Task: estimate the DFT (PBEsol) result for CuNiCo (No. 156) (at 12 GPa).
Answer: orbital magnetic moment of the most magnetic element 0.059 μB